DFT results

formula	space group	case	theory	remark	result
orthorhombic B2Se3 (boron selenide)	Cmc21, orthorhombic	-	HSE06	-	calculated smallest direct gap 2.700 eV
orthorhombic VWIrPt	Pmmm, orthorhombic	same cell size and shape as VWIrNi	LDA	-	electronic DOS in a window of about ±0.2 eV centered on the Fermi energy 0.484 states/eV per atom; mean Fermi velocity ⟨vF⟩ 6.359 10⁵ m/s
monoclinic CuAgGe4P6	Cm, monoclinic	-	LDA	doubtful: it includes the strain energy of another functional's geometry	enthalpy of mixing ΔH_mix from the Imm2 end members CuGe2P3 and AgGe2P3 6.789 meV/atom
rhombohedral Ca2AuN	R3m, rhombohedral	-	r2SCAN	-	electron effective mass 0.18 m0